Simulation summary

Cs2CrF6 (Fm-3m), (110) surface, 9.4 Å film / DFT-r2SCAN / ionization energy: 6.59 eV
Ca2MgS3 (Immm), (001) surface, 11.6 Å film / DFT-PBEsol / ionization energy: 4.33 eV
Ge6SnSe8, sheet / DFT-PBEsol / ionization energy: 5.42 eV
(11-20) CsSrSbBr<sub>6</sub> surface (#149), 15.2 Å film / HSE12 (remark: doubtful: the cells may differ in a second way, such as a distortion that only some of them made, so their differences needn't come from the stated change) / ionization energy: 7.04 eV
(10-10) AgSnCl<sub>3</sub> surface (#148), 4.1 Å film / HSE12 / ionization energy: 7.04 eV
Ba2AuN (#166), (11-20) facet, t_film = 18.0 Å / r2SCAN+D4 / ionization energy: 2.53 eV
(101) SrBe<sub>2</sub>P<sub>2</sub> surface (#139), 10.5 Å film / LAK / ionization energy: 5.08 eV
(100) ordered Si<sub>0.5</sub>Ge<sub>0.25</sub>Sn<sub>0.25</sub> surface (#40), 8.0 Å film, hydrogen-capped / HLE17 / ionization energy: 5.98 eV
(110) Cs<sub>3</sub>BAs<sub>2</sub> surface (#15), 20.2 Å film / EV93 / ionization energy: 2.19 eV
In3Ga2As4Sb (R3m), (11-20) surface, 8.5 Å film / HISS / ionization energy: 5.46 eV
(010) HgIn<sub>2</sub>PbCl<sub>4</sub> surface (#12), 4.3 Å film / DFT-PBEsol / ionization energy: 5.63 eV
(010) arsenopyrite-type FeAsSe surface, 5.8 Å film / DFT-r2SCAN / ionization energy: 4.92 eV
(010) BaWN<sub>3</sub> surface (#12), 7.7 Å film / DFT-r2SCAN / ionization energy: 2.92 eV
(010) PbSnS<sub>2</sub> surface (#12), 10.3 Å film / DFT-HSE06 / ionization energy: 4.21 eV
plumboselite (Pb<sub>3</sub>SeO<sub>5</sub>), isolated sheet, 2 layers / DFT-r2SCAN / ionization energy: 5.55 eV
Ba2Ca2SbBiS (I4mm), (100) surface, 5.2 Å film / rev-vdW-DF2 / ionization energy: 3.20 eV
(100) ordered Cd<sub>0.8</sub>Hg<sub>0.2</sub>Se<sub>0.2</sub>Te<sub>0.8</sub> surface (#44), 9.1 Å film / DFT-r2SCAN / ionization energy: 5.56 eV
(001) beta-lithium aluminum hydride surface, 13.0 Å film / HLE16 / ionization energy: 7.91 eV
PtPd<sub>2</sub>Te<sub>3</sub>Se<sub>3</sub>, isolated sheet / HSE12 (remark: doubtful) / ionization energy: 5.10 eV
Li2UBr6 (#163), atomically thin sheet, 2-layer-thick film / rVV10 (remark: not the ground state) / ionization energy: 5.65 eV
alpha-cristobalite GeO2 (P41212), (100) surface, 10.0 Å film / PBEsol+D3(BJ) / ionization energy: 7.96 eV
BaSrPtO3 (C2/m), (100) surface, 6.5 Å film / DFT-r2SCAN / ionization energy: 2.27 eV
Li2ZrF6 (P-31m), (11-20) surface, 10.0 Å film / DFT-r2SCAN / ionization energy: 8.67 eV
Bi3SbTe6 (P21/m), (010) surface, 4.3 Å film / HISS / ionization energy: 5.48 eV
(11-20) ScInSe<sub>2</sub> surface (#160), 5.7 Å film / HISS+SOC / ionization energy: 5.26 eV
(010) ordered AlP<sub>0.4</sub>As<sub>0.4</sub>Sb<sub>0.2</sub> surface (#8), 8.0 Å film / WC / ionization energy: 5.26 eV
(010) MgZn<sub>2</sub>Te<sub>3</sub> surface (#9), 6.6 Å film / DFT-HSE06 / ionization energy: 5.79 eV
ordered Cd<sub>0.5</sub>Hg<sub>0.5</sub>Te, thin film exposing the (001) face, about 12 Å thick (on the ordered crystal's own axes) / WC / ionization energy: 4.79 eV
(100) YMoN<sub>3</sub> surface (#40), 7.4 Å film / DFT-r2SCAN / ionization energy: 4.67 eV
(001) HfSn<sub>2</sub>SiO<sub>8</sub> surface (#71), 10.0 Å film / DFT-PBEsol / ionization energy: 6.78 eV
RbNiBr3 (P63/mmc), (11-20) surface, 7.2 Å film / DFT-r2SCAN (remark: not the ground state) / ionization energy: 6.06 eV
ordered In<sub>0.5</sub>Al<sub>0.5</sub>Cl<sub>3</sub>, Se-on-Cl substitution in a sheet, 1 in 24 / DFT-r2SCAN (remark: doubtful) / ionization energy: 7.61 eV